With RPBE at r2SCAN's lattice, we obtain for P on Si's site next to Si on Hf's site in HfSiO4 in I41/amd (charge -1, C1 symmetry, local vibrational mode: the only one, mainly a stretch of O-P) (remark: its lab check passed, but had no case like this; may lie within the host's longitudinal optical band) an ω_harm of 1149 cm-1.

With DFT-PBEsol, we obtain for the band of the C-C stretch of CH3 bonded to C (mixed with the antisymmetric N-C stretch of CH2 bonded to C and N; rock of CH3 bonded to C; one mode per cell) at the reacting site after the step O-SiMe3* + SiH2(NEt2)2 → O-SiH2(NEt2)* + SiMe3(NEt2) (earlier: SiMe3(NMe2) binds at O-H and loses NMe2 as HNMe2) on Q³ α-cristobalite SiO2(101) surface (4.9 SiOH nm⁻²) (1.6 nm² supercell) (remark: such values missed their lab check in r2SCAN+rVV10; the product may have lower forms) a harmonic vibrational wavenumber ν̃ of 1052 cm-1.

Calculations on the band of the Al-N stretch of N bonded to Al and two C (one mode per cell) at the reacting site after the step Hf(NMe2)4 → Hf(NMe2)3* + NMe2* on bare (10-10) surface of AlN (0.9 nm² supercell) with DFT-PBEsol (remark: the product may have lower forms; less sure, as it couples to atoms that were held) yield a harmonic vibrational wavenumber ν̃ of 588 cm-1.

With r2SCAN+rVV10, we obtain for the band of the antisymmetric deformation of CH3 bonded to N (4 modes per cell) at the reacting site before the step O-H* + O-SiMe2(NMe2)* → (O)2SiMe2* + HNMe2 (earlier: SiMe2(NMe2)2 binds at O-H and loses NMe2 as HNMe2) on a-InGaZnO4 (6.9 OH/nm²) (1.2 nm² supercell) (remark: such values missed their lab check in r2SCAN+rVV10; one small patch, and a learned potential made the glass) an ω_harm (intensity-weighted mean) of 1483 cm-1 and a harmonic band position after H → D exchange of 1066 cm-1.

Calculations on the band of the N-H stretch of weakly hydrogen-bonded NH bonded to two Si (one mode per cell) at the reacting site before the step N-H* + N-HfCl3* → (N)2HfCl2* + HCl (earlier: HfCl4 binds at N-H and loses Cl as HCl) on (0001)-oriented β-Si3N4 with 6.0 NH2 and 6.0 NH surface species per nm² (1.5 nm² supercell) with DFT-PBEsol (remark: such values missed their lab check in r2SCAN+rVV10) yield a harmonic vibrational wavenumber ν̃ of 3383 cm-1.

Calculations on the band of the Mo-Cl stretch of Cl bonded to Mo (mixed with the antisymmetric Ti-N stretch of N bonded to Mo and three Ti; one mode per cell) at the reacting site after the step N-H* + MoO2Cl2 → N-MoO2Cl* + HCl on TiN(111) with a full layer of NH in place of the next N layer (0.9 nm² supercell) with r2SCAN+rVV10 (remark: such values missed their lab check in r2SCAN+rVV10; an idealized termination; the product may have lower forms) yield a harmonic vibrational wavenumber ν̃ of 383 cm-1 and a harmonic band position after H → D exchange of 380 cm-1.

With DFT-PBEsol, we obtain for the band of the symmetric In-C stretch of CH3 bonded to In (one mode per cell) at the reacting site after the step InMe3 → InMe2* + Me* on pristine Ru(0001) slab (1.0 nm² supercell) (remark: such values missed their lab check in r2SCAN+rVV10; the product may have lower forms) a harmonic vibrational wavenumber ν̃ of 452 cm-1.

With DFT-PBEsol, we obtain for a vacancy–P defect pair (VSe–PSe) in 2H-WSe2 in No. 194 (2H polytype, at the measured lattice, charge -1, C1 symmetry, local vibrational mode: the 3rd highest of 3) (remark: may lie within the host's longitudinal optical band) an ω_harm of 310 cm-1.

With HSE06 at r2SCAN's lattice, we obtain for a substitutional Na impurity at the Ga site (NaGa) in wurtzite GaN (charge -2, C3v symmetry, local vibrational mode: the highest of 7, mostly of atoms other than the defect's Na, 2-fold degenerate) (remark: may lie within the host's longitudinal optical band) an ω_harm of 788 cm-1.

With RPBE, we obtain for a C–C defect pair (CS–CS) in 2H-WS2 (2H polytype, at the measured lattice, charge -1, D3h symmetry, local vibrational mode: the 3rd highest of 5, shared by the defect's C and C) an ω_harm of 661 cm-1.

With rev-vdW-DF2, we obtain for the band of the bend of CH bonded to two C and Ru (mixed with the C-C stretch of CH bonded to two C and Ru; the highest in wavenumber of 6 such; 2 modes per cell) at the reacting site after the step RuCp2 → Ru(C5H5)* + C5H5* on pristine Mo(110) slab (1.1 nm² supercell) (remark: such values missed their lab check in r2SCAN+rVV10; the product may have lower forms) an ω_harm (intensity-weighted mean) of 1407 cm-1.

Calculations on the band of the Mo-O stretch of O bonded to Mo (one mode per cell) at the reacting site after the step O-H* + MoO2Cl2 → O-MoO2Cl* + HCl on hydroxylated monoclinic HfO2(001) slab carrying 7.6 bridging OH groups per square nanometer (1.1 nm² supercell) with r2SCAN+rVV10 (remark: such values missed their lab check in r2SCAN+rVV10; the product may have lower forms) yield a harmonic vibrational wavenumber ν̃ of 994 cm-1 and a harmonic band position after H → D exchange of 994 cm-1.

Calculations on a substitutional C impurity at the As site (CAs) in cubic BAs (charge -1, Td symmetry, local vibrational mode: the 4th highest of 4, 3-fold degenerate, in a phonon gap) with DFT (r2SCAN) (remark: its lab check passed, but had no case like this) yield an ω_harm of 429 cm-1 and a harmonic frequency with ¹³C substituted for ¹²C at the defect C atom of 423 cm-1.

Calculations on the band of the rock of CH3 bonded to Si (the 3rd highest in wavenumber of 3 such; one mode per cell) at the reacting site after the step SiHMe3 → SiMe3* + H* on pristine Ir(111) slab (1.0 nm² supercell) with DFT-PBEsol (remark: such values missed their lab check in r2SCAN+rVV10; the product may have lower forms) yield a harmonic vibrational wavenumber ν̃ of 631 cm-1.

With r2SCAN+rVV10, we obtain for the band of the antisymmetric Mo-O stretch of O bonded to Mo (one mode per cell) at the reacting site after the step O-H* + MoO2Cl2 → O-MoO2Cl* + HCl on Si0.5Ge0.5(100) dimer row with OH on Si and H on Ge in every dimer, alternating side to side (1.2 nm² supercell) (remark: one random arrangement of the alloy; the product may have lower forms) a harmonic vibrational wavenumber ν̃ of 959 cm-1 and a harmonic band position after H → D exchange of 958 cm-1.

With PBEsol at r2SCAN's lattice, we obtain for a H–Hf defect pair (H_i–Hf_Y) in cubic Y2O3 in No. 206 (charge -1, C1 symmetry, local vibrational mode: the 3rd highest of 3) an ω_harm of 920 cm-1.